DFT results

crystal; space group; case; theory; remark; result
PtNi; No. 187; on the lattice of NiAg; PBE; doubtful; average electron speed at the Fermi level 2.386 10⁵ m/s
RuNb; No. 123; at 15 GPa; vdW-DF-C09; -; average electron speed at the Fermi level 4.952 10⁵ m/s
TiTaSi₂; No. 65; -; PBE; doubtful; average electron speed at the Fermi level 4.635 10⁵ m/s
Co₃Fe; No. 221; -; AM05; doubtful; average electron speed at the Fermi level 3.176 10⁵ m/s
niobium stannide (Nb₃Sn); No. 221; -; PBE; doubtful; average electron speed at the Fermi level 2.975 10⁵ m/s
Al₂In; No. 139; at 4 GPa; r2SCAN+rVV10; doubtful; average electron speed at the Fermi level 12.31 10⁵ m/s
SnCuAg₂; No. 156; -; PBE; doubtful; average electron speed at the Fermi level 9.241 10⁵ m/s
B2 WMo; Pm-3m; -; PBE; doubtful; average electron speed at the Fermi level 5.963 10⁵ m/s
AuNi; P4/mmm; -; PBE; doubtful; average electron speed at the Fermi level 2.602 10⁵ m/s
AlAgPtCo; No. 216; -; r2SCAN; -; "average electron speed at the Fermi level 8.108 10⁵ m/s; degree of spin polarisation around EF -25.65 %"
ReSSe; No. 160; -; r2SCAN+D3(BJ); -; average electron speed at the Fermi level 2.280 10⁵ m/s
NiBNP; No. 187; -1.2% biaxial strain in the (0001) plane; rev-vdW-DF2; doubtful; average electron speed at the Fermi level 2.892 10⁵ m/s
half-Heusler CoNbSb; -; +1.6% biaxial strain in the (001) plane; LDA; -; "average electron speed at the Fermi level 2.066 10⁵ m/s; E_strain 8.678 meV atom⁻¹; ⟨σ∥⟩ (tension positive) 4.971 GPa"
CuNb; Pm-3m; -; LDA; -; average electron speed at the Fermi level 4.228 10⁵ m/s
palladium ditelluride (PdTe₂); No. 164; at 3 GPa; PW91; doubtful; average electron speed at the Fermi level 6.316 10⁵ m/s
NiPd; P-6m2; -; PBE; doubtful; average electron speed at the Fermi level 2.025 10⁵ m/s
Sn₂PtSc; No. 123; on the lattice of LuPtSn2; WC; doubtful; average electron speed at the Fermi level 6.021 10⁵ m/s
PtPdPI; No. 156; on the lattice of PdPtAsI; r2SCAN; doubtful; average electron speed at the Fermi level 3.443 10⁵ m/s
cubic niobium(III) nitride; -; -; PBEsol; -; average electron speed at the Fermi level 8.768 10⁵ m/s
AgMo; No. 221; -; PW91; doubtful; average electron speed at the Fermi level 4.139 10⁵ m/s
NbSSe; R3m; -; r2SCAN+D3(BJ); -; average electron speed at the Fermi level 2.236 10⁵ m/s
NiPtMn; No. 156; -; PBEsol; not the ground state; "average electron speed at the Fermi level 3.036 10⁵ m/s; degree of spin polarisation around EF -7.93 %; maximum atom-resolved spin moment 3.344 μB; orientationally averaged unscreened plasma frequency 5.679 eV; free-carrier plasma energy in the ab plane 5.995 eV; c-axis Drude plasma frequency 4.990 eV"
rock-salt tungsten mononitride; -; -; PW91; doubtful; average electron speed at the Fermi level 7.948 10⁵ m/s
Hg₂TeS; No. 166; on the lattice of Pb2TeS; vdW-DF-cx; doubtful; average electron speed at the Fermi level 4.526 10⁵ m/s